Relaxed structures from a DFT study of In on Ge's site at the perfect screw dislocation in Ge (Fd-3m)

They can include metastable forms and reference structures, such as a clean host or a free molecule. Learned potentials proposed many of the starting structures, and made any amorphous part.

The defect in the dipole's cell (Ge575In, charge +1), relaxed in r2SCAN:
576
Lattice="21.2816 -19.7002 2.0054 20.7081 19.7002 -2.014 0 0 16.0607" pbc="T T T"
Ge 30.16 10.275 -0.954
Ge 13.862 6.898 -0.661
Ge 27.824 7.028 -0.703
Ge 13.867 9.357 -0.733
Ge 27.83 9.482 -0.733
Ge 16.187 10.19 -0.589
Ge 23.172 10.279 -0.554
Ge 16.189 12.649 -0.567
Ge 25.486 13.591 -0.601
Ge 18.55 6.129 -0.486
Ge 25.511 6.189 -0.521
Ge 20.863 6.973 -0.464
Ge 20.855 9.436 -0.522
Ge 23.167 12.744 -0.519
Ge 18.5 13.498 -0.492
Ge 25.51 3.727 -0.374
Ge 18.481 15.959 -0.372
Ge 23.209 2.885 -0.297
Ge 18.579 3.67 -0.333
Ge 20.786 16.815 -0.341
Ge 20.725 19.273 -0.097
Ge 14.187 -0.478 0.049
Ge 27.858 -0.424 0.048
Ge 16.444 0.372 -0.028
Ge 40.821 0.394 -0.046
Ge 36.144 3.555 0.047
Ge 5.841 0.476 0.07
In 32.27 3.817 0.125
Ge 30.054 0.533 0.349
Ge 25.743 -3.681 0.42
Ge 14.111 -2.943 0.378
Ge 5.721 2.924 0.356
Ge 28.056 -2.846 0.57
Ge 8.051 3.675 0.618
Ge 11.831 -3.877 0.672
Ge 8.046 6.154 0.724
Ge 11.819 -6.296 0.761
Ge 30.459 -6.966 0.864
Ge 31.303 7.144 1.035
Ge 10.358 9.422 1.003
Ge 9.459 -6.97 1.102
Ge 10.359 6.954 1.086
Ge 31.304 9.559 1.06
Ge 32.772 -6.158 1.206
Ge 12.693 10.197 1.225
Ge 32.757 -3.674 1.29
Ge 28.972 6.296 1.307
Ge 26.67 10.295 1.319
Ge 7.066 -2.769 1.434
Ge 12.753 2.795 1.4
Ge 15.048 6.1 1.395
Ge 17.364 9.386 1.432
Ge 24.346 9.468 1.441
Ge 26.67 12.764 1.36
Ge 15.004 13.498 1.407
Ge 35.082 -2.899 1.514
Ge 28.762 3.869 1.48
Ge 17.369 6.927 1.495
Ge 24.347 7.005 1.495
Ge 19.678 10.232 1.482
Ge 19.672 12.693 1.51
Ge 21.984 13.538 1.508
Ge 4.753 -3.639 1.552
Ge 15.069 3.637 1.553
Ge 22.034 6.162 1.556
Ge 21.959 15.998 1.637
Ge 10.756 -0.569 1.673
Ge 19.753 2.849 1.712
Ge 26.552 2.918 1.704
Ge 22.054 3.698 1.704
Ge 34.964 -0.425 1.758
Ge 37.303 0.36 1.897
Ge 17.538 -0.457 2.041
Ge 24.371 -0.41 2.02
Ge 2.297 0.436 1.958
Ge 12.971 0.367 1.965
Ge 19.84 0.393 1.994
Ge 26.624 0.445 1.953
Ge 6.981 -0.335 2.098
Ge 20.074 -16.848 2.229
Ge 37.159 2.809 2.168
Ge 22.369 -15.99 2.271
Ge 22.231 -3.709 2.312
Ge 17.594 -2.916 2.284
Ge 22.328 -13.529 2.419
Ge 19.95 -7.012 2.442
Ge 15.286 -3.755 2.387
Ge 24.535 -2.858 2.361
Ge 4.554 3.742 2.369
Ge 15.315 -13.673 2.524
Ge 17.635 -12.798 2.455
Ge 24.639 -12.686 2.5
Ge 17.639 -10.325 2.522
Ge 24.635 -10.225 2.541
Ge 19.957 -9.477 2.48
Ge 15.299 -6.212 2.53
Ge 22.263 -6.169 2.453
Ge 26.954 -6.923 2.621
Ge 10.623 -2.891 2.619
Ge 26.951 -9.381 2.683
Ge 29.301 -3.653 2.698
Ge 9.209 3.011 2.749
Ge 12.967 -9.488 2.756
Ge 12.985 -7.04 2.756
Ge 29.291 -6.125 2.814
Ge 32.297 3.869 2.777
Ge 9.108 0.603 3.036
Ge 30.074 0.652 2.996
Ge 32.445 6.278 3.001
Ge 30.137 10.345 3.116
Ge 33.975 -7.047 3.211
Ge 8.292 -6.118 3.186
Ge 11.549 6.114 3.163
Ge 8.311 -3.646 3.285
Ge 31.613 -2.875 3.331
Ge 11.556 3.643 3.31
Ge 13.862 9.396 3.283
Ge 27.821 9.505 3.327
Ge 30.057 3.073 3.376
Ge 13.87 6.93 3.358
Ge 27.818 7.044 3.36
Ge 16.188 10.208 3.412
Ge 16.18 12.67 3.422
Ge 25.483 13.578 3.404
Ge 36.265 -3.732 3.521
Ge 18.545 6.117 3.527
Ge 25.502 6.206 3.515
Ge 20.854 9.427 3.49
Ge 23.17 10.271 3.461
Ge 23.166 12.733 3.493
Ge 18.496 13.509 3.516
Ge 38.583 -2.913 3.643
Ge 3.552 -2.84 3.614
Ge 16.261 2.812 3.621
Ge 20.858 6.965 3.551
Ge 18.477 15.971 3.632
Ge 18.573 3.657 3.683
Ge 25.448 3.746 3.698
Ge 20.783 16.821 3.668
Ge 23.173 2.887 3.766
Ge 38.533 -0.452 3.865
Ge 27.963 -0.333 3.91
Ge 33.932 0.428 3.914
Ge 40.834 0.398 3.934
Ge 20.71 19.278 3.931
Ge 3.392 -0.395 3.955
Ge 20.998 -0.43 4.036
Ge 16.307 0.365 3.996
Ge 23.278 0.428 4.016
Ge 5.646 0.46 4.045
Ge 13.988 -0.492 4.101
Ge 18.797 -16.038 4.222
Ge 23.538 -16.81 4.251
Ge 18.759 -3.739 4.309
Ge 21.064 -2.888 4.289
Ge 31.745 -0.552 4.294
Ge 36.018 3.645 4.304
Ge 18.823 -13.578 4.437
Ge 21.142 -12.732 4.432
Ge 18.784 -6.2 4.444
Ge 25.744 -3.643 4.432
Ge 14.11 -2.94 4.393
Ge 5.731 2.923 4.366
Ge 25.811 -13.501 4.51
Ge 21.137 -10.268 4.488
Ge 16.467 -9.503 4.547
Ge 23.456 -9.423 4.533
Ge 16.47 -7.039 4.521
Ge 23.451 -6.959 4.485
Ge 33.671 2.86 4.498
Ge 14.121 -12.813 4.62
Ge 25.771 -6.112 4.585
Ge 28.058 -2.775 4.555
Ge 28.13 -12.684 4.688
Ge 14.152 -10.35 4.695
Ge 28.13 -10.227 4.705
Ge 11.776 -3.683 4.652
Ge 8.003 3.862 4.669
Ge 11.774 -6.16 4.767
Ge 8.004 6.281 4.753
Ge 30.466 -6.984 4.885
Ge 30.458 -9.445 4.96
Ge 31.305 7.061 5.049
Ge 10.364 9.428 5.018
Ge 10.356 6.968 5.093
Ge 31.324 9.501 5.062
Ge 9.443 -6.909 5.165
Ge 32.819 -6.288 5.207
Ge 32.826 -3.864 5.272
Ge 29.006 6.185 5.331
Ge 12.693 10.208 5.267
Ge 26.644 10.327 5.348
Ge 7.078 -2.815 5.419
Ge 12.765 2.756 5.447
Ge 15.046 6.086 5.406
Ge 17.363 9.385 5.433
Ge 26.647 12.783 5.391
Ge 15.02 13.471 5.422
Ge 35.104 -2.916 5.536
Ge 28.961 3.702 5.482
Ge 17.367 6.923 5.505
Ge 24.336 7.013 5.523
Ge 24.333 9.475 5.468
Ge 19.679 10.232 5.492
Ge 19.676 12.695 5.514
Ge 21.991 13.543 5.517
Ge 4.761 -3.661 5.554
Ge 15.078 3.618 5.572
Ge 22.024 6.167 5.578
Ge 21.97 16.006 5.641
Ge 9.077 0.551 5.676
Ge 19.731 2.851 5.742
Ge 26.655 2.927 5.692
Ge 22.026 3.707 5.746
Ge 35.175 -0.439 5.824
Ge 37.446 0.373 5.932
Ge 26.82 0.472 5.938
Ge 17.533 -0.463 6.01
Ge 6.862 -0.386 5.962
Ge 24.506 -0.392 6.03
Ge 2.3 0.433 6.016
Ge 19.815 0.393 5.988
Ge 12.852 0.322 6.13
Ge 20.009 -16.845 6.2
Ge 37.252 2.82 6.242
Ge 22.33 -15.998 6.256
Ge 22.246 -3.693 6.331
Ge 17.583 -2.919 6.292
Ge 22.324 -13.538 6.427
Ge 15.278 -3.765 6.406
Ge 24.557 -2.842 6.386
Ge 4.552 3.741 6.362
Ge 17.645 -12.766 6.474
Ge 24.639 -12.695 6.511
Ge 17.644 -10.303 6.54
Ge 19.963 -9.463 6.498
Ge 19.958 -7 6.461
Ge 15.297 -6.225 6.536
Ge 22.273 -6.156 6.471
Ge 15.323 -13.599 6.578
Ge 24.632 -10.234 6.553
Ge 26.951 -6.95 6.628
Ge 9.212 2.875 6.613
Ge 12.969 -9.5 6.737
Ge 26.957 -9.417 6.69
Ge 12.974 -7.038 6.719
Ge 29.273 -3.66 6.679
Ge 29.275 -6.132 6.819
Ge 10.623 -3.019 6.785
Ge 32.505 3.64 6.762
Ge 31.732 -0.603 6.939
Ge 32.514 6.121 6.924
Ge 10.722 -0.61 7.063
Ge 30.157 10.284 7.122
Ge 8.264 -6.096 7.238
Ge 31.628 -3.018 7.206
Ge 11.527 6.105 7.17
Ge 33.976 -7.035 7.274
Ge 11.515 3.633 7.292
Ge 27.823 7.043 7.336
Ge 13.868 9.356 7.292
Ge 27.824 9.495 7.312
Ge 8.267 -3.634 7.352
Ge 13.862 6.898 7.366
Ge 16.191 10.181 7.421
Ge 16.198 12.635 7.428
Ge 25.479 13.596 7.439
Ge 36.294 -3.773 7.52
Ge 30.192 2.903 7.461
Ge 18.546 6.133 7.547
Ge 25.514 6.199 7.524
Ge 20.85 9.44 7.511
Ge 23.165 10.286 7.484
Ge 23.161 12.75 7.515
Ge 18.505 13.492 7.527
Ge 3.573 -2.843 7.618
Ge 20.859 6.978 7.573
Ge 18.494 15.952 7.64
Ge 38.596 -2.921 7.662
Ge 16.268 2.82 7.652
Ge 18.568 3.674 7.711
Ge 25.526 3.738 7.701
Ge 20.797 16.811 7.677
Ge 33.88 0.332 7.82
Ge 23.221 2.891 7.765
Ge 38.56 -0.466 7.92
Ge 20.748 19.268 7.915
Ge 3.535 -0.393 7.972
Ge 20.981 -0.426 8.027
Ge 16.443 0.373 8.005
Ge 23.282 0.429 7.989
Ge 40.839 0.396 7.968
Ge 14.186 -0.479 8.082
Ge 27.86 -0.384 8.061
Ge 5.849 0.472 8.092
Ge 23.529 -16.806 8.242
Ge 18.859 -16.026 8.256
Ge 18.755 -3.731 8.321
Ge 21.061 -2.883 8.301
Ge 30.077 0.562 8.335
Ge 36.086 3.615 8.346
Ge 21.15 -12.726 8.443
Ge 25.755 -3.662 8.449
Ge 14.111 -2.944 8.41
Ge 5.732 2.922 8.367
Ge 18.835 -13.568 8.451
Ge 25.813 -13.501 8.528
Ge 21.142 -10.265 8.502
Ge 23.459 -9.423 8.545
Ge 16.463 -7.037 8.54
Ge 23.453 -6.962 8.5
Ge 18.779 -6.195 8.459
Ge 14.141 -12.786 8.649
Ge 16.469 -9.5 8.57
Ge 25.773 -6.126 8.596
Ge 28.075 -2.817 8.595
Ge 33.772 2.749 8.618
Ge 8.058 3.672 8.637
Ge 14.14 -10.315 8.719
Ge 28.127 -10.212 8.748
Ge 11.83 -3.877 8.707
Ge 28.124 -12.665 8.751
Ge 11.82 -6.298 8.796
Ge 8.047 6.15 8.751
Ge 30.463 -6.974 8.893
Ge 30.462 -9.441 8.975
Ge 31.371 6.936 9.038
Ge 10.357 9.414 9.032
Ge 10.359 6.949 9.114
Ge 31.362 9.413 9.054
Ge 9.46 -6.96 9.168
Ge 32.781 -6.18 9.236
Ge 32.789 -3.703 9.326
Ge 29.002 6.279 9.325
Ge 12.693 10.183 9.255
Ge 12.745 2.795 9.433
Ge 15.043 6.102 9.425
Ge 26.668 10.295 9.363
Ge 26.666 12.766 9.399
Ge 15.032 13.418 9.423
Ge 35.141 -2.996 9.536
Ge 7.06 -2.764 9.476
Ge 29.039 3.86 9.454
Ge 17.362 6.935 9.525
Ge 24.351 7.011 9.536
Ge 17.356 9.395 9.461
Ge 24.342 9.474 9.478
Ge 19.671 10.236 9.513
Ge 19.665 12.696 9.541
Ge 21.977 13.543 9.541
Ge 4.747 -3.635 9.588
Ge 15.059 3.639 9.586
Ge 22.036 6.165 9.592
Ge 10.752 -0.568 9.706
Ge 26.741 2.921 9.696
Ge 22.055 3.701 9.748
Ge 21.952 16.002 9.67
Ge 35.062 -0.562 9.781
Ge 19.751 2.852 9.75
Ge 37.362 0.35 9.93
Ge 2.315 0.435 9.976
Ge 12.968 0.367 9.996
Ge 19.838 0.395 10.029
Ge 26.654 0.452 9.99
Ge 17.537 -0.459 10.074
Ge 24.39 -0.397 10.052
Ge 6.975 -0.331 10.134
Ge 20.09 -16.844 10.205
Ge 37.395 2.813 10.214
Ge 22.382 -15.984 10.262
Ge 22.241 -3.7 10.341
Ge 17.591 -2.919 10.316
Ge 22.329 -13.526 10.441
Ge 15.283 -3.762 10.419
Ge 24.548 -2.847 10.391
Ge 4.574 3.743 10.377
Ge 17.657 -12.775 10.493
Ge 24.641 -12.684 10.524
Ge 19.966 -9.467 10.512
Ge 19.956 -7.004 10.472
Ge 22.27 -6.16 10.483
Ge 15.337 -13.617 10.596
Ge 17.648 -10.31 10.559
Ge 24.638 -10.222 10.568
Ge 26.96 -6.921 10.649
Ge 15.297 -6.223 10.562
Ge 26.953 -9.379 10.71
Ge 29.321 -3.652 10.721
Ge 10.619 -2.891 10.652
Ge 12.984 -9.509 10.788
Ge 12.983 -7.055 10.787
Ge 29.297 -6.126 10.839
Ge 9.2 3.01 10.78
Ge 32.642 3.588 10.922
Ge 30.121 0.595 10.978
Ge 32.57 6.076 10.987
Ge 9.103 0.603 11.072
Ge 30.181 10.25 11.117
Ge 33.98 -7.066 11.244
Ge 8.29 -6.116 11.235
Ge 11.545 6.112 11.195
Ge 8.307 -3.642 11.329
Ge 11.548 3.641 11.343
Ge 13.859 9.393 11.319
Ge 27.842 9.475 11.348
Ge 31.643 -2.897 11.354
Ge 30.252 2.989 11.39
Ge 13.867 6.927 11.391
Ge 27.854 7.011 11.396
Ge 25.476 13.582 11.437
Ge 36.328 -3.846 11.521
Ge 25.528 6.195 11.538
Ge 20.847 9.432 11.522
Ge 16.186 10.2 11.454
Ge 23.163 10.276 11.493
Ge 16.182 12.658 11.474
Ge 23.159 12.738 11.526
Ge 3.544 -2.836 11.648
Ge 18.538 6.125 11.558
Ge 20.852 6.97 11.58
Ge 18.495 13.502 11.554
Ge 38.612 -2.942 11.665
Ge 16.252 2.812 11.651
Ge 18.561 3.662 11.712
Ge 25.552 3.734 11.688
Ge 18.476 15.962 11.675
Ge 20.779 16.819 11.708
Ge 23.241 2.889 11.771
Ge 38.591 -0.483 11.884
Ge 27.997 -0.346 11.936
Ge 34.097 0.231 11.9
Ge 3.386 -0.391 11.989
Ge 16.303 0.364 12.026
Ge 23.294 0.432 12.048
Ge 40.883 0.385 11.955
Ge 20.71 19.274 11.978
Ge 13.984 -0.495 12.131
Ge 21.009 -0.425 12.065
Ge 5.64 0.466 12.079
Ge 23.567 -16.809 12.243
Ge 18.965 -16.027 12.245
Ge 18.765 -3.736 12.338
Ge 21.071 -2.883 12.318
Ge 31.818 -0.569 12.275
Ge 36.314 3.634 12.268
Ge 14.107 -2.945 12.423
Ge 5.718 2.928 12.398
Ge 18.851 -13.57 12.471
Ge 25.815 -13.501 12.534
Ge 21.162 -12.721 12.463
Ge 21.149 -10.258 12.519
Ge 23.458 -6.953 12.514
Ge 18.789 -6.197 12.475
Ge 25.753 -3.642 12.459
Ge 16.481 -9.5 12.589
Ge 23.466 -9.417 12.562
Ge 16.475 -7.037 12.555
Ge 25.777 -6.111 12.613
Ge 28.072 -2.786 12.579
Ge 34.155 2.591 12.592
Ge 14.175 -12.802 12.672
Ge 28.131 -12.686 12.714
Ge 14.166 -10.343 12.743
Ge 28.129 -10.23 12.733
Ge 11.773 -3.692 12.68
Ge 7.993 3.862 12.702
Ge 11.776 -6.172 12.793
Ge 8 6.281 12.784
Ge 30.462 -6.996 12.913
Ge 30.455 -9.454 12.989
Ge 31.379 6.909 13.09
Ge 10.353 6.966 13.126
Ge 10.36 9.427 13.051
Ge 31.359 9.39 13.064
Ge 9.463 -6.974 13.173
Ge 32.814 -6.311 13.238
Ge 32.829 -3.895 13.306
Ge 12.689 10.205 13.303
Ge 15.043 6.086 13.439
Ge 29.043 6.141 13.367
Ge 26.654 10.314 13.365
Ge 26.652 12.772 13.409
Ge 35.168 -3.11 13.527
Ge 7.069 -2.804 13.451
Ge 12.758 2.756 13.479
Ge 29.071 3.661 13.516
Ge 17.363 6.926 13.542
Ge 24.343 7.005 13.539
Ge 17.359 9.389 13.479
Ge 24.339 9.469 13.487
Ge 19.676 10.233 13.528
Ge 15.016 13.455 13.486
Ge 4.753 -3.657 13.588
Ge 15.071 3.617 13.604
Ge 22.028 6.166 13.597
Ge 19.672 12.696 13.556
Ge 21.986 13.545 13.554
Ge 9.071 0.553 13.713
Ge 26.729 2.91 13.701
Ge 22.044 3.704 13.741
Ge 21.963 16.007 13.682
Ge 35.303 -0.71 13.775
Ge 19.742 2.851 13.751
Ge 37.493 0.336 13.93
Ge 17.533 -0.463 14.036
Ge 6.854 -0.378 13.998
Ge 19.816 0.393 14.012
Ge 26.855 0.456 13.975
Ge 24.526 -0.393 14.058
Ge 2.298 0.434 14.057
Ge 20.155 -16.856 14.207
Ge 12.848 0.321 14.16
Ge 37.52 2.809 14.2
Ge 22.427 -15.993 14.271
Ge 17.584 -2.92 14.32
Ge 15.278 -3.767 14.435
Ge 22.253 -3.691 14.359
Ge 24.565 -2.844 14.415
Ge 4.552 3.743 14.41
Ge 22.343 -13.534 14.457
Ge 17.67 -12.764 14.515
Ge 24.652 -12.689 14.541
Ge 19.975 -9.457 14.53
Ge 19.964 -6.995 14.491
Ge 22.279 -6.153 14.5
Ge 15.359 -13.615 14.629
Ge 17.66 -10.299 14.58
Ge 24.638 -10.231 14.584
Ge 15.296 -6.227 14.568
Ge 9.202 2.878 14.65
Ge 26.961 -9.416 14.719
Ge 12.971 -7.042 14.749
Ge 26.951 -6.952 14.659
Ge 29.269 -3.665 14.708
Ge 12.973 -9.504 14.77
Ge 29.273 -6.135 14.847
Ge 10.623 -3.022 14.811
Ge 31.722 -0.587 14.915
Ge 10.72 -0.612 15.091
Ge 34.122 2.511 15.103
Ge 32.511 6.199 15.119
Ge 8.27 -6.115 15.236
Ge 31.616 -2.999 15.217
Ge 11.525 6.106 15.202
Ge 33.969 -7.038 15.314
Ge 11.51 3.633 15.326
Ge 8.269 -3.648 15.362
Ge 36.286 -3.793 15.6
Ge 33.983 0.155 15.615
Ge 38.586 -2.93 15.706
Ge 3.567 -2.84 15.654
Ge 16.276 2.82 15.675
Ge 29.949 2.876 15.68
Ge 38.542 -0.474 15.96
Ge 3.526 -0.391 16.015
Ge 23.284 0.425 16.009
Ge 20.982 -0.426 16.051
Ge 19.05 -16.024 16.247
Ge 23.533 -16.807 16.3
Ge 18.759 -3.727 16.349
Ge 21.065 -2.883 16.328
Ge 18.866 -13.574 16.484
Ge 21.168 -12.72 16.476
Ge 21.15 -10.263 16.534
Ge 23.45 -6.967 16.532
Ge 18.784 -6.188 16.489
Ge 25.814 -13.499 16.564
Ge 16.477 -9.483 16.601
Ge 23.463 -9.425 16.577
Ge 16.471 -7.025 16.571
Ge 25.766 -6.138 16.627
Ge 14.125 -12.755 16.689
Ge 28.125 -12.662 16.784
Ge 14.154 -10.295 16.75
Ge 28.126 -10.209 16.781
Ge 30.461 -9.434 17.007
